DFT results

- Li3O8Ti5 (space group C2, no. 5): r2SCAN shear modulus 111 GPa, elastic modulus 280 GPa